First-principles data

| formula | space group | system | theory | remark | electron affinity χ [eV] | observed |
|---|---|---|---|---|---|---|
| SrTcO3 | C2/m, #12 | (100) face, 6.1 Å thick layer | BLYP | - | 2.27 | - |
| RbMgBi | P4/nmm, #129 | (100) face, 9.9 Å thick layer | WC | - | 2.80 | - |
| Mg2Ta2O7 | P-1 | (010) surface, 10.3 Å film | TASK | - | 1.50 | - |
| LiBeAs | P63mc | (11-20) surface, 5.8 Å film | PBEsol | - | 4.00 | - |
| In2S3 | Pbam | sheet, 1 layer | LDA | - | 4.63 | - |
| Al2GeTe | I-42d, #122 | (110) face, 6.3 Å thick layer | SCAN | - | 4.96 | - |
| SrMnF6 | R-3m, #166 | (11-20) face, 3.6 Å thick layer | r2SCAN+rVV10 | - | 5.44 | - |
| ordered In0.5Ga0.5S0.5Te0.5 | - | neutral tellurium antisite on the sulfur site in a sheet, 36 atoms/cell | HSE06 | doubtful | 4.01 | - |
| NaNpCO5 | Pmn21, #31 | (100) face, 4.9 Å thick layer | HSE06 | - | 2.02 | - |
| SrSbO2Cl | P21/m, #11 | (110) face, 10.5 Å thick layer | WC | - | 2.61 | - |
| RhGaSe3 | - | sheet | r2SCAN+D3(BJ) | - | 4.71 | - |
| SrAgTeF | P4/nmm, #129 | (100) face, 8.6 Å thick layer | HSE06 | - | 2.19 | - |
| Cd3Se2Te | Imm2, #44 | (010) face, 19.8 Å thick layer | vdW-DF-cx | - | 4.68 | - |
| 2H-MoSSe | P63mc, #186 | two-dimensional (2D) nanosheet, number of layers: 2 | rev-vdW-DF2 | doubtful | 5.21 | - |
| ordered Si1.5Ge0.5C | Pmn21, #31 | (100) face, 9.3 Å thick layer | vdW-DF3-opt2 | - | 4.88 | - |
| Ga2AlB2As5 | Cm, #8 | (010) face, 3.7 Å thick layer | HSE06 | - | 3.80 | - |
| K2NiCl4 | I4/mmm, #139 | (001) face, 15.0 Å thick layer | HSE06 | - | 3.28 | - |
| MgZnO2 | Pmma | (100) surface, 14.8 Å film | r2SCAN+D4 | - | 2.27 | - |
| ordered In0.2Al0.8P0.4As0.6 | Imm2, #44 | (100) face, 8.0 Å thick layer | PBEsol+D3(BJ) | - | 4.18 | - |
| ordered In0.5Ga0.5S0.5Se0.5 | Pmn21, #31 | (100) face, 7.8 Å thick layer | PBEsol | - | 4.66 | - |
| Pb3Sn2Se5 | Immm, #71 | (010) face, 9.1 Å thick layer | HSE06 | - | 3.53 | - |
| CaBiO2Cl | P21/m, #11 | (110) face, 10.2 Å thick layer | LAK | - | 2.92 | - |
| wolframite-type iron(III) vanadate | P2/c, #13 | (001) face, 4.8 Å thick layer | r2SCAN | not the ground state | 6.37 | - |
| Mg3Se2Te | Cc, #9 | (010) face, 6.5 Å thick layer | LDA | - | 3.36 | - |
| Rb2HfF6 | P-3m1 | (11-20) surface, 6.1 Å film | HSE06 | - | 1.51 | - |
| calcium hydride iodide | P4/nmm, #129 | two-dimensional (2D) nanosheet, number of layers: 2 | PBEsol+D3(BJ) | - | 2.87 | - |
| InAl4Sb5 | I-4m2 | (100) surface, 6.6 Å film | HISS+SOC | - | 4.70 | - |
| Fr4RbBr5 | Immm, #71 | (100) face, 10.2 Å thick layer | HSEsol | - | 1.52 | - |
| BaTiO3 | C2/c | (001) surface, 11.9 Å film | PBEsol | - | 1.67 | BaTiO3 (P4mm): electron affinity 3.82 eV |
| FrInO2 | I-42d, #122 | (110) face, 11.2 Å thick layer | PBEsol | - | 3.22 | - |
| post-perovskite calcium tin oxide | - | (110) face, 12.0 Å thick layer | mBEEF | - | 3.77 | - |
| SiSSe | P21/c, #14 | two-dimensional (2D) nanosheet, number of layers: 3 | r2SCAN+D3(BJ) | - | 3.25 | - |